Calculated properties

- low-density a-InGaZnO₄ model with ρ = 5.24 g·cm⁻³, O atom (bonded to 1 In and 2 Ga; 3.96 Å from the defect) at an O vacancy holding one H (charge +1; as H on metal; the missing O was bonded to 1 In, 1 Ga and 1 Zn; nearest metals Zn at 1.8 Å, In at 2.0 Å, Ga at 2.8 Å, Zn at 3.0 Å and Zn at 3.3 Å): r²SCAN (remark: such values missed their lab check; a learned potential made the glass; the structure isn't a minimum in HSE06) ¹⁷O quadrupolar coupling constant C_Q 5.91 MHz, asymmetry ηQ of the quadrupole coupling tensor 0.32